First-principles data

According to DD-PBE0, N (P63/mmc) (at 1 GPa) has a photon energy at which the absorption coefficient reaches 10 μm⁻¹ of 14.25 eV, an optical reflectance for 589 nm light of 1.907 %, an index of refraction at 589 nm of 1.321, an imaginary part of the refractive index at 589 nm of 0.000, an index of refraction at 193 nm of 1.351 and an imaginary part of the refractive index at 193 nm of 0.000. When N2 (solid) at ambient pressure is measured, the refractive index is 1.22 (at 488 nm, 60 K). At the PET-OMat-S (machine-learned potential) level, Cu2Y2Zn (P4/mbm, tetragonal) shows a bulk modulus B0 of 70 GPa.